DFT results

oxygen vacancy with incorporated fluorine near the interface between amorphous La₂O₃ and the amorphous SiO₂ beneath it, 0.3 Å into the amorphous SiO2 from interface 1 | HSE06 hybrid DFT (remark: one site in one model; shallow levels aren't counted; includes a wider rearrangement of the stack; its depth differs with its charge) | stable charge with the Fermi level at the VBM of amorphous La2O3 1 e | stable charge with the Fermi level at the CBM of amorphous La2O3 -1 e